Crystal & Symmetry & Functional & Result \\
\hline
Ca4S3Se & Pm-3m & DFT-r2SCAN & volumetric mass density 2.904 g cm⁻³; average nearest-neighbor distance 2.884 Å; lattice constant a 5.767 Å; mean distance between the calcium site and the 6 closest atoms 2.884 Å \\
GeSeSn$_2$Te$_2$ & C2 & DFT-r2SCAN & volumetric mass density 5.964 g cm⁻³; average nearest-neighbor distance 2.830 Å; lattice constant a 7.481 Å; b-axis length 13.67 Å; lattice parameter c 7.505 Å; β (conventional cell) 110.7 deg \\
KSeO2Cl & P21/m & DFT-PBEsol & volumetric mass density 2.729 g cm⁻³; average nearest-neighbor distance 2.085 Å; lattice constant a 5.067 Å; b-axis length 5.684 Å; lattice parameter c 7.839 Å; β (conventional cell) 90.65 deg \\
Be$_2$Hg$_2$SSe$_3$ & P3m1 & DFT-r2SCAN & volumetric mass density 6.467 g cm⁻³; average nearest-neighbor distance 2.325 Å; lattice constant a 3.905 Å; lattice parameter c 13.38 Å; mean distance between the mercury site and the 4 closest atoms 2.586 Å \\
Hg$_2$MgS$_6$Zn$_3$ & Cm & DFT-HSE06 & volumetric mass density 5.043 g cm⁻³; average nearest-neighbor distance 2.400 Å; lattice constant a 19.71 Å; b-axis length 3.973 Å; lattice parameter c 6.892 Å; β (conventional cell) 96.72 deg \\
Mo$_3$Ta$_2$ & Fmmm & DFT-r2SCAN & volumetric mass density 13.07 g cm⁻³; average nearest-neighbor distance 2.718 Å; lattice constant a 3.183 Å; b-axis length 4.607 Å; lattice parameter c 22.51 Å; mean distance between the molybdenum site and the 8 closest atoms 2.756 Å \\
BaMg$_3$Te$_4$ & P4/mmm & DFT-r2SCAN & volumetric mass density 4.707 g cm⁻³; average nearest-neighbor distance 2.937 Å; lattice constant a 4.556 Å; lattice parameter c 12.25 Å; mean distance between the magnesium site and the 6 closest atoms 3.139 Å \\
SSe$_2$TeZn$_4$ & R3m & DFT-r2SCAN & volumetric mass density 6.242 g cm⁻³; average nearest-neighbor distance 2.637 Å; lattice constant a 3.763 Å; lattice parameter c 37.69 Å; mean distance between the zinc site and the 6 closest atoms 2.684 Å \\
HfNTi & P3m1 & DFT-r2SCAN & volumetric mass density 9.507 g cm⁻³; average nearest-neighbor distance 2.160 Å; lattice constant a 3.125 Å; lattice parameter c 4.965 Å; mean distance between the titanium site and the 3 closest atoms 2.126 Å \\
AlN$_3$Sc$_2$ & C2/m & DFT-r2SCAN & volumetric mass density 4.222 g cm⁻³; average nearest-neighbor distance 2.114 Å; lattice constant a 10.24 Å; b-axis length 3.095 Å; lattice parameter c 8.707 Å; β (conventional cell) 115.1 deg \\
Au4Se4Br3F & P1 & DFT-r2SCAN & volumetric mass density 6.648 g cm⁻³; average nearest-neighbor distance 2.348 Å; lattice constant a 6.046 Å; b-axis length 7.420 Å; lattice parameter c 8.021 Å; average first-shell bond length around the F site 1.979 Å \\
AuBaCa$_2$La & P4/mmm & DFT-r2SCAN & volumetric mass density 4.422 g cm⁻³; average nearest-neighbor distance 3.196 Å; lattice constant a 5.964 Å; lattice parameter c 5.842 Å; mean distance between the gold site and the 6 closest atoms 2.962 Å \\
AgAlTa$_2$ & I4/mmm & DFT-r2SCAN & volumetric mass density 12.19 g cm⁻³; average nearest-neighbor distance 2.775 Å; lattice constant a 3.925 Å; lattice parameter c 8.786 Å; mean distance between the silver site and the 12 closest atoms 2.889 Å \\
Ti$_3$W$_2$ & R$\bar{3}$m & DFT-r2SCAN & volumetric mass density 10.38 g cm⁻³; average nearest-neighbor distance 2.660 Å; lattice constant a 4.511 Å; lattice parameter c 13.93 Å; mean distance between the tungsten site and the 8 closest atoms 2.726 Å \\
In2GaAl3As4Sb2 & Cm & DFT-r2SCAN & volumetric mass density 4.778 g cm⁻³; average nearest-neighbor distance 2.545 Å; lattice constant a 15.65 Å; b-axis length 4.211 Å; lattice parameter c 10.12 Å; β (conventional cell) 105.9 deg \\
Ti4GeC2S & P-6m2, no. 187 & DFT-r2SCAN & volumetric mass density 5.151 g cm⁻³; average nearest-neighbor distance 2.257 Å; lattice constant a 3.144 Å; lattice parameter c 12.06 Å; mean distance between the titanium site and the 3 closest atoms 2.140 Å \\